{"compound": "RbKNb2O6", "space_group": "R3m", "method": "r²SCAN+D3(BJ)-ATM", "formation energy [eV per atom]": -2.77}
{"compound": "W3Zn", "space_group": "Pm-3n", "system": "using the Nb3Zn cell parameters", "method": "BEEF-vdW", "density of states within about 0.2 eV of the Fermi level [states/eV per atom]": 0.452}
{"compound": "In2SnTe5", "space_group": "P1", "method": "DFT (PBEsol)", "remark": "doubtful", "mean electronic relative permittivity": 16.34, "long-wavelength refractive index (mean over directions)": 4.043}
{"compound": "SOCl2", "space_group": "P21/m", "method": "r²SCAN+D3(BJ)", "hole mass (harmonic mean over directions) [m_e]": 2.920}
{"compound": "HfPdNiAl", "space_group": "P63mc", "method": "DFT (PBEsol)", "volume [Å³ per atom]": 15.3}
{"compound": "RuPtNiAl3", "space_group": "P4mm", "method": "LDA+SOC", "density of states within about 0.2 eV of the Fermi level [states/eV per atom]": 0.299}
{"compound": "BaPdZn2", "space_group": "R-3m", "method": "DFT-LDA", "formation energy [eV per atom]": -0.41}
{"compound": "SrHfO3", "space_group": "Cmcm", "system": "under biaxial strain of +2% in the (001) plane, other dimensions fixed", "method": "DFT-LDA", "theoretical band gap [eV]": 3.80, "experiment": "unstrained SrHfO3 (cubic perovskite, Pm-3m): band gap 6.1 eV"}